| compound | case | functional | remark | relative electronic energy of the product complex (separated reactants set to zero) [kJ/mol] |
|---|---|---|---|---|
| aqueous-phase attack of the OH⁻ ion that cleaves the Si–N bond of Si(NH2)3-NH2 (a cluster representing silicon nitride) | associative pathway, 2 additional explicit waters, etchant concentration 1 mol/L | ωB97M-V/SMD//B3LYP-D4 | this method missed its lab check | -92.3 |
| cleavage of the Sn–O bond by H2O2 (O–O bond retained) in water for the Sn(OH)-OSnOH cluster model of SnO | microsolvated by 3 extra waters, 1 mol/L etchant, metal binds the entering ligand first | ωB97M-V/SMD//B3LYP-D4 | this method missed its lab check; includes the metal's uptake of water; the metal may hold too few waters; forms with a further bridge, which can be much lower, were left out | -125.1 |
| aqueous cleavage of the Zn-O bond of Zn(OH)(H2O)2-OSn(OH)3 (a cluster model of an oxide of In, Ga, Zn or Sn, such as IGZO or ITO) by H2O2 (keeping its O-O bond) | microsolvated by 3 extra waters, 1 mol/L etchant, metal binds the entering ligand first | ωB97M-V/SMD//B3LYP-D4 | this method missed its lab check; includes the metal's uptake of water; the metal may hold too few waters; forms with a further bridge, which can be much lower, were left out | -134.5 |
| Si–O bond cleavage in Si(OSiH3)2(OH)-OH (a cluster model of SiO2) by H2PO4⁻ in aqueous solution | associative pathway, 3 additional explicit waters, etchant concentration 1 mol/L | ωB97M-V/SMD//B3LYP-D4 | this method missed its lab check | -58.5 |
| scission of the germanium–oxygen bond in Ge(OH)3-OSiH3 (a molecular model for the oxide of SiGe) by HF in water | associative pathway, 6 additional explicit waters, etchant concentration 1 mol/L | ωB97M-V/SMD//B3LYP-D4 | this method missed its lab check | -49.5 |
| Si–Ge bond cleavage in Si(OH)3-GeH3 (a cluster model of SiGe) by NH2O⁻ in aqueous solution | associative pathway, 3 additional explicit waters, etchant concentration 1 mol/L | ωB97M-V/SMD//B3LYP-D4 | this method missed its lab check | -167.3 |
| the aqueous cleavage of the In-O bond of In(OH)2(H2O)-OSi(OH)3 (a cluster model of a silicate of In) by acid hydrolysis with H3O⁺ | 3 further explicit waters, etchant at 1 mol/L, hydrolysis | ωB97M-V/SMD//B3LYP-D4 | this method missed its lab check; includes the metal's uptake of water; the metal may hold too few waters; forms with a further bridge, which can be much lower, were left out | -122.8 |